Simulation summary

| formula | system | method | remark | result |
|---|---|---|---|---|
| freestanding (110)-oriented rutile GeO2 (P42/mnm) film 4 cation layers thick | (2×1) surface cell of 36 Å², 5 H2O adsorbed per side | r²SCAN+rVV10 | not checked against measurements; some molecules are loosely bound and turn easily; sensitive to the arrangement of H; the k-mesh can miss a band edge | electron affinity E_vac − EC (bulk EC, avg. of both faces) 3.08 eV |
| clean TiN(100) | reaction AlHMe2 → C2H6Al* + H* (by C-H scission, on the surface's metal atoms; AlHMe2 = hydridodimethylaluminium), slab cell with a surface area of 1.16 nm² | RPBE//r²SCAN+rVV10 | r2SCAN+rVV10 missed its lab check on barriers | reaction barrier from the adsorbed state 1.96 eV; transition-state energy relative to the separated reactants 0.79 eV |